- Na2ZnGeO4 in Pc, (110) surface: r2SCAN meta-GGA (remark: may be polar) surface energy per unit area 0.78 J m⁻²
- NaLiSn2N2 in Pmc21, (010) surface: r²SCAN+rVV10 surface energy per unit area 0.90 J m⁻²
- Ca7Zn16GeSb16 in C2/m, (10-1) surface: r2SCAN meta-GGA surface energy per unit area 0.35 J m⁻²
- (10$\bar{1}$1)-oriented Cr(HF$_{2}$)$_{3}$ surface in #148: r²SCAN+U+rVV10 (remark: may be polar) surface energy per unit area 0.89 J m⁻²